* Zr5Zn2Al (I4/mmm): r²SCAN+SOC (remark: doubtful: it includes the strain energy of another functional's geometry) formation energy from the elements -0.30 eV/atom
* KIn3As2Se2 (#115): PBEsol+D3(BJ) (remark: doubtful: the gap is so narrow that the bands may be inverted) effective mass of electrons 0.06 m_0
* Si2CN4 (#41), under uniaxial strain of -0.5% in the [010] direction: r²SCAN effective mass of electrons 1.00 m_0
* TaPtCu2 (Pmmn): PBEsol average DOS within approximately ±0.2 eV of the Fermi level 0.441 states/eV per atom
* ordered In0.2Al0.8As0.8Sb0.2 (#119), (001) biaxial strain, ε = +0.8%: PBEsol mean atomic volume 25.3 Å3/atom
* NaLaSn2O6 (#123): MS2 computed minimum direct band gap 2.691 eV
* RhNiCu2Al4 (#71): r²SCAN computed band-gap energy 0.00 eV
* α-Mg2V2O7 (#14), under uniaxial strain of -3% in the [010] direction: LDA computed minimum direct band gap 3.097 eV
* CoNi2Sb8 (#2): PBEsol bulk modulus K 89 GPa
* Li9BiSb2 (#71), (001)-plane biaxial strain: +1.5%, cell clamped out of plane: DD-r²SCANH computed minimum direct band gap 1.577 eV
* ordered In2Si1.5Ge0.5O7 (#166): mBJ effective mass of electrons 0.36 m_0
* TaZnCd2In3 (#12): r²SCAN average nearest-neighbor distance at the 12-coordinate Ta site 2.996 angstrom